{"compound": "N substituting for O, with H added, near the a-Al2O3/a-InGaZn4O7 interface", "system": "at a depth of 0.3 Å in amorphous Al2O3 from interface 1", "method": "hybrid DFT (HSE06)", "remark": "one site in one model; shallow levels aren't counted; includes a wider rearrangement of the stack; a more oxidized form may be more stable; a charge that is stable in HSE06 wasn't tried in r2SCAN", "stable charge with the Fermi level at the VBM of amorphous InGaZn4O7 [e]": 6, "stable charge with the Fermi level at the CBM of amorphous InGaZn4O7 [e]": 0.00}
{"compound": "interstitial C atom in the vicinity of the a-HfO2/a-InGaZn4O7 interface", "system": "4.5 Å into the amorphous InGaZn4O7 from interface 2, bonded to 3 O at charge +4, bonded to 1 Ga + 2 O at charge +2", "method": "TASK", "remark": "one site in one model; shallow levels aren't counted", "stable charge with the Fermi level at the VBM of amorphous InGaZn4O7 [e]": 4, "stable charge with the Fermi level at the CBM of amorphous InGaZn4O7 [e]": 2}